Calculated properties

1. AgCu2Ni [P4/mmm], neutral point defect Ni(Cu), 32-atom simulation cell, with respect to the elemental phases: BLYP (remark: doubtful: it includes the strain energy of another functional's geometry) E_form 0.17 eV
2. C7Nb2Ta4Ti [Cm], neutral point defect V(Nb) (site 1 of 2), 42-atom simulation cell, with respect to the elemental phases: r²SCAN (remark: doubtful) E_form 3.76 eV
3. PtSSe [P-3m1], neutral point defect V(Pt), 24-atom simulation cell, with respect to the elemental phases: PET-OMat-S (machine-learned potential) (remark: doubtful: it includes the strain energy of another functional's geometry) E_form 3.22 eV
4. As4Cd2GeSn [I-4], neutral point defect V(Cd) (site 1 of 2), 32-atom simulation cell, with respect to the elemental phases: PET-OMat-S (machine-learned potential) E_form 1.63 eV
5. Al3PtTi2 [Imma], neutral point defect V(Ti) (next to 10 Al and 2 Ti), 24-atom simulation cell, with respect to the elemental phases: GGA-PBEsol E_form 2.45 eV
6. LaPt8Sr3 [Cm], neutral point defect V(Sr) (next to 3 La, 12 Pt and 1 Sr), 36-atom simulation cell, with respect to the elemental phases: r²SCAN E_form 1.43 eV
7. NbSi8Ti6Zr [P2/m], neutral point defect V(Ti) (site 3 of 4), 32-atom simulation cell, with respect to the elemental phases: r²SCAN E_form 1.72 eV
8. ordered CsCl0.75Br0.25 [I4/mmm], neutral point defect V(Cs) (next to 2 Br and 4 Cl), 32-atom simulation cell, with respect to the elemental phases: PET-OMat-S (machine-learned potential) E_form 2.99 eV
9. Ba5BiPd2 [Fmmm], neutral point defect Bi(Pd), 32-atom simulation cell, with respect to the elemental phases: r²SCAN+SOC (remark: doubtful: it includes the strain energy of another functional's geometry) E_form -1.46 eV
10. WRh5 [P-62m], neutral W vacancy, 36-atom cell, W-rich: GGA-PBEsol E_form 3.68 eV
11. C3Nb2Ta3Ti [P3m1], neutral point defect Ta(Nb) (site 1 of 2), 36-atom simulation cell, with respect to the elemental phases: HSE (remark: doubtful: it includes the strain energy of another functional's geometry) E_form -0.18 eV
12. TiIrSi [Pnma], neutral Ir-on-Si antisite, 24-atom cell, from the pure elements: PET-MAD-S 1.6 (machine-learned potential) E_form 2.29 eV
13. Ge12SiSn [R3m], neutral point defect V(Ge) (site 9 of 12), 42-atom simulation cell, with respect to the elemental phases: SG4 (remark: doubtful: it includes the strain energy of another functional's geometry) E_form 2.41 eV
14. ordered Ta0.75Nb0.25Co3 [P-6m2], neutral point defect Ta(Co) (next to 8 Co, 1 Nb and 3 Ta), 48-atom simulation cell, with respect to the elemental phases: SevenNet-l3i5 (machine-learned potential) E_form 0.98 eV
15. BiCsF6Hg [P312], neutral point defect F(i), 27-atom simulation cell, with respect to the elemental phases: r²SCAN E_form -1.06 eV
16. O5TaV [P4/nmm], neutral vanadium on the Ta site, 28-atom simulation cell, with respect to the elemental phases: GGA-PBEsol (remark: doubtful) E_form 2.56 eV